Na3NpO4 (space group Fmmm, No. 69)
functional: HSE06
computed gap between the highest occupied and lowest unoccupied levels: 2.961 eV
largest single-site spin moment (m_max): 2.197 μ_B

B20 cobalt monosilicide (space group P2_13, No. 198), iron replacing silicon (Fe_Si), 1/16 substitution
functional: SOGGA
remark: doubtful: the moment doesn't fit the electron count, so bands are partly filled on this k-mesh
computed gap between the highest occupied and lowest unoccupied levels: 0.000 eV

ZrSn3Se8 (space group P2/m), Bi substituting for Se (site 1 of 3), 1 in 16
functional: HSE06+D3(BJ)
computed gap between the highest occupied and lowest unoccupied levels: 0.000 eV

Si6Ge5Sn (space group Pm, No. 6)
functional: GFN1-xTB (tight binding)
computed gap between the highest occupied and lowest unoccupied levels: 0.000 eV

ScNi2B (space group P3212), Cu substituting for Ni, 1 in 18
functional: PBEsol
computed gap between the highest occupied and lowest unoccupied levels: 0.000 eV

ZrTi3Te8, neutral antisite zirconium on the titanium sublattice (Zr_Ti) in a sheet, periodic cell with 36 atoms
functional: HSE06
computed gap between the highest occupied and lowest unoccupied levels: 0.043 eV

stannite Cu2HgSnS4
functional: LDA
computed gap between the highest occupied and lowest unoccupied levels: 0.016 eV

MgHg3Zn2Te6 (space group P3m1, No. 156)
functional: PBEsol
computed gap between the highest occupied and lowest unoccupied levels: 0.000 eV
computed width of the largest electronic gap close to E_F: 0.217 eV

Mg2RuFeO6 (space group R3), neutral Mg vacancy (site 1 of 2), 40-atom cell
functional: SCAN+rVV10
computed gap between the highest occupied and lowest unoccupied levels: 0.000 eV

Cs2TlTiCl6 (space group R-3, No. 148), neutral thallium interstitial (Tl_i), periodic cell with 30 atoms
functional: r2SCAN50
computed gap between the highest occupied and lowest unoccupied levels: 3.726 eV
net μ_spin per cell: 4 μ_B
largest single-site spin moment (m_max): 1.667 μ_B

CaSb7Te6 (space group R3m, No. 160), distant pair
functional: SOGGA
computed gap between the highest occupied and lowest unoccupied levels: 0.000 eV

Cu2CdSnS2Se2 (space group C2), Pb substituting for Sn, 1 in 4
functional: HSE06
computed gap between the highest occupied and lowest unoccupied levels: 0.688 eV